Computed values

Co4O3(PO4)2 in P-1, No. 2 by r2SCAN+U => bulk modulus B 150 GPa
Sr4Ca5Al8 in P-6m2, No. 187 by r²SCAN => density 2.59 g/cm^3, cohesive energy 2.95 eV per atom, DOS(EF) 0.72 per eV per atom
K2CuBi in Cmcm by r²SCAN => density 4.27 g/cm^3, energy relative to competing phases 71 meV/atom, cohesive energy 2.28 eV per atom
spinel MgSc2Se4 in Fd-3m by an optimally tuned hybrid (PBE-based, with a spin-orbit correction) => excess of the minimum direct energy gap over Eg as predicted by the optimally tuned hybrid 0.00 eV
TmMn6Ga6 in Amm2, No. 38 by r²SCAN (remark: 4f moments left out) => magnetic moment per atom 0.00 μB/atom
CuFe(CO3)2 in P-1, No. 2 by r2SCANh => maximum local moment m_max 3.47 μB, net magnetization 0.00 T
Cs2Al4O7 in C2, No. 5 by r²SCAN => atomic volume 15.8 Å3/atom
aluminum arsenate in P3121, No. 152 by r²SCAN => density 3.34 g/cm^3, energy relative to competing phases -91 meV/atom, cohesive energy 5.15 eV per atom; vs experimental value: density 3.36 g/cm³ (trigonal, 293 K, X-ray density)
palladium silicide in Pnma, No. 62 by the RPA on formation and cohesion (on PBEsol's orbitals) => compound formation energy from RPA total energies -0.69 eV per atom, cohesive energy in the random-phase approximation 4.49 eV per atom; vs experimental value: Pd2Si (P-62m): formation enthalpy -240.2 kJ/mol
Rb2PdTeO5 in Imma by r²SCAN => computed lowest direct bandgap 0.65 eV
InMoF6 in Imma by PBEsol => magnetic moment per atom 0.00 μB/atom
LaCu2SbO6 in P-1, No. 2 by the learned potential PET-MAD, at its own relaxed structure and not DFT's => volume after relaxation with a machine learning potential 13.52 Å3/atom, MLIP formation energy (MLIP-relaxed structures) -1.685 eV per atom, MLIP energy above competing phases (MLIP-relaxed structures) 140 meV/atom
Rb2Ba2O3 in C2/m by r2SCAN+rVV10 => magnetic moment per atom 0.00 μB/atom
LaBiTe3 in R3m by rev-vdW-DF2 => magnetic moment per atom 0.00 μB/atom
LaAuIn in P-62m, No. 189 by r²SCAN => magnetic moment per atom 0.00 μB/atom
EuPtAlSn in Cmc21, No. 36 by r²SCAN => atomic volume 22.2 Å3/atom